Q: What does r2SCAN meta-GGA give for AgAl on amorphous Al2O3 (remark: a learned potential made the glass)?
A: The work function of the parted electrode is 4.21 eV and the unrelaxed work of separation is 1.31 J/m².

Task: estimate the r2SCAN meta-GGA result for Pb3Os on amorphous Al2O3 (remark: a learned potential made the glass).
Answer: work function of the parted electrode 3.90 eV and unrelaxed work of separation 0.268 J/m²

Task: estimate the r2SCAN meta-GGA result for Rh3Ni on amorphous ZrO2 (remark: a learned potential made the glass).
Answer: work function of the parted electrode 4.70 eV and unrelaxed work of separation 1.84 J/m²

Q: What does r2SCAN meta-GGA give for Re3W on amorphous Al2O3 (remark: a learned potential made the glass)?
A: The work function of the parted electrode is 4.38 eV and the unrelaxed work of separation is 2.14 J/m².

Q: What does r2SCAN meta-GGA give for Ta3Sn on amorphous HfO2 (remark: a learned potential made the glass)?
A: The work function of the parted electrode is 4.30 eV and the unrelaxed work of separation is 1.25 J/m².

Q: What does r2SCAN meta-GGA give for AuBa on amorphous HfO2 (remark: a learned potential made the glass)?
A: The work function of the parted electrode is 2.32 eV and the unrelaxed work of separation is 2.06 J/m².

Q: What does r2SCAN meta-GGA give for Zr3Al on amorphous Al2O3 (remark: a learned potential made the glass)?
A: The work function of the parted electrode is 3.39 eV and the unrelaxed work of separation is 2.85 J/m².

Q: What does r2SCAN meta-GGA give for CoMo on amorphous ZrO2 (remark: a learned potential made the glass)?
A: The work function of the parted electrode is 4.20 eV and the unrelaxed work of separation is 2.62 J/m².

Q: What does r2SCAN meta-GGA give for Co3Sr on amorphous HfSiO4 (remark: a learned potential made the glass)?
A: The work function of the parted electrode is 2.53 eV and the unrelaxed work of separation is 1.72 J/m².

Q: What does r2SCAN meta-GGA give for MoSc on amorphous ZrO2 (remark: a learned potential made the glass)?
A: The work function of the parted electrode is 3.21 eV and the unrelaxed work of separation is 4.43 J/m².

Q: What does r2SCAN meta-GGA give for AuHf on amorphous HfO2 (remark: a learned potential made the glass)?
A: The work function of the parted electrode is 3.67 eV and the unrelaxed work of separation is 3.46 J/m².

Task: estimate the r2SCAN meta-GGA result for Mo3Sc on amorphous ZrO2 (remark: a learned potential made the glass).
Answer: work function of the parted electrode 3.29 eV and unrelaxed work of separation 3.71 J/m²

Q: What does r2SCAN meta-GGA give for NbTa on amorphous HfO2 (remark: a learned potential made the glass)?
A: The work function of the parted electrode is 3.77 eV and the unrelaxed work of separation is 3.36 J/m².

Task: estimate the r2SCAN meta-GGA result for AuTa on amorphous HfO2 (remark: a learned potential made the glass).
Answer: work function of the parted electrode 4.33 eV and unrelaxed work of separation 1.71 J/m²

Q: What does r2SCAN meta-GGA give for AgCa on amorphous ZrO2 (remark: a learned potential made the glass)?
A: The work function of the parted electrode is 2.88 eV and the unrelaxed work of separation is 2.61 J/m².

Task: estimate the r2SCAN meta-GGA result for Ir on amorphous HfSiO4 (remark: a learned potential made the glass).
Answer: work function of the parted electrode 5.17 eV and unrelaxed work of separation 0.923 J/m²